Calculations on monoclinic GeSi4C5 (space group Cm) with PBEsol yield an E_f of 0.61 eV/atom. With HSE06, we obtain for rhombohedral Ir2CuAl4 (space group R-3m) an E_f of -0.82 eV/atom.